{"formula": "monoclinic Cu3F8Rb2", "sg": "#12", "xc": "DFT-HSE06", "calculated minimum direct energy gap [eV]": 4.47}
{"formula": "AlSb", "sg": "P42/mnm", "xc": "r2SCAN+rVV10", "conduction-band density-of-states effective mass [m_e]": 0.39, "CB effective density of states at room temperature [cm^-3]": 6e+18, "E_CB2 − E_CB1 [eV]": 0.00, "effective mass of holes [m_e]": 0.46, "density-of-states mass md* for holes [m_e]": 1.1, "valence band effective density of states Nv at room temperature [cm^-3]": 3.1e+19, "experiment": "AlSb (zincblende, F-43m): hole mass 0.4 m_e (300 K)"}
{"formula": "Pd6Ag3Ge", "sg": "P21/m", "xc": "DFT-r2SCAN", "volume [A^3/atom]": 15.7}
{"formula": "triclinic Cl5O4Re2", "sg": "#2", "xc": "r2SCAN+rVV10", "net magnetic moment μ [Bohr magnetons per atom]": 0.00}
{"formula": "La5Zn2Ga", "sg": "I4/mcm", "xc": "DFT-r2SCAN", "number of 5d electrons per lanthanum atom in filled states": 2.3, "normalized first moment of the occupied La 5d projected density of states about EF [eV]": -1.19, "number of 4f electrons per lanthanum atom in filled states": 0.1, "normalized first moment of the occupied La 4f projected density of states about EF [eV]": -0.73, "number of 3d electrons per zinc atom in filled states": 9.9, "normalized first moment of the occupied Zn 3d projected density of states about EF [eV]": -7.08}
{"formula": "trigonal Cr2O8PbSr", "sg": "#164", "xc": "DFT-r2SCAN", "nearest-neighbour bond length d(Cr–O) [Å]": 1.61, "nearest-neighbour bond length d(Pb–O) [Å]": 2.49, "nearest-neighbour bond length d(Sr–O) [Å]": 2.60}
{"formula": "scheelite-type lithium scandium tetrafluoride", "xc": "r2SCAN shifted to the HSE06 gap", "long-wavelength refractive index": 1.52, "electronic contribution to the dielectric constant": 2.32, "refractive index at 589 nm": 1.53, "long-wavelength birefringence": 0.006, "Δn at 589 nm": 0.006, "Vd": 82}
{"formula": "ZnF6", "sg": "P-1", "xc": "r2SCAN+rVV10", "electron m* at 17° relative to the a–b plane normal [m_e]": 0.81, "effective mass of electrons at an angle of 27° to [1−10] [m_e]": 4.7, "effective mass of electrons at an angle of 15° to [110] [m_e]": 9.3}
{"formula": "trigonal H6KNiRb", "sg": "#156", "xc": "r2SCAN+rVV10", "mh (∥ ab) [m_e]": 3.1, "hole effective mass along c [m_e]": 1.1}
{"formula": "hexagonal CuOSeSr", "sg": "#186", "xc": "DFT-r2SCAN", "Cu quadrupolar coupling magnitude [MHz]": 9.44, "highest nuclear quadrupole resonance frequency of copper [MHz]": 4.72, "Vzz at the O nucleus [×10²¹ V/m²]": 7.26, "asymmetry parameter of the electric field gradient at O": 0.00, "O quadrupolar coupling magnitude [MHz]": 4.50, "highest nuclear quadrupole resonance frequency of oxygen [MHz]": 1.35}
{"formula": "tetragonal Ca11O18SSi4", "sg": "#139", "xc": "DFT-r2SCAN", "Vzz at the Si nucleus [×10²¹ V/m²]": 0.51, "asymmetry parameter of the electric field gradient at Si": 0.95, "Vzz at the S nucleus [×10²¹ V/m²]": 1.21, "asymmetry parameter of the electric field gradient at S": 0.00, "S quadrupolar coupling magnitude [MHz]": 2.03, "highest nuclear quadrupole resonance frequency of sulfur [MHz]": 1.02}
{"formula": "orthorhombic Cu4Dy3Si4", "sg": "#71", "xc": "DFT-r2SCAN", "number of 5d electrons per dysprosium atom in filled states": 2.4, "normalized first moment of the occupied Dy 5d projected density of states about EF [eV]": -2.79, "number of 3d electrons per copper atom in filled states": 9.7, "normalized first moment of the occupied Cu 3d projected density of states about EF [eV]": -3.45, "number of 3p electrons per silicon atom in filled states": 3.2, "normalized first moment of the occupied Si 3p projected density of states about EF [eV]": -2.94}